DFT results

crystal  symmetry  system  theory  result
Ir3Co2 (10-11)  No. 166  9.2 Å thin film  DFT (r2SCAN)  density of states within about 0.2 eV of the Fermi level 1.074 states/eV per atom; spin polarisation near the Fermi level -26.17 %; largest spin moment on one atom 2.195 μB
LaRhGe (11-20)  No. 194  4.2 Å thin film  r2SCAN+SOC  density of states within about 0.2 eV of the Fermi level 0.776 states/eV per atom